DFT results

m-HfO2, pair made of Ba incorporated on the Hf sublattice and a vacant O site, O site with 3 Hf ligands, mean bond length 2.08 Å, net spin moment 0 μB when the charge is +2 and 1 μB when it is +1 by DFT (r2SCAN) (remark: one charge is never the lowest (negative U)) => mass-weighted structural difference ΔQ = (Σ m_i ΔR_i²)^½ between charge states +2 and +1 5.27 amu^½ Å, max. atomic displacement, +2/+1 0.80 Å
4H-SiC (P63mc, #186), pair made of O incorporated on the C sublattice and a vacant C site, hk configuration on C sites, total magnetic moment 0 μ_B for q = +2 and 1 μ_B for q = +1 by hybrid DFT (HSE06) => mass-weighted structural difference ΔQ = (Σ m_i ΔR_i²)^½ between charge states +2 and +1 1.58 amu^½ Å, max. atomic displacement, +2/+1 0.20 Å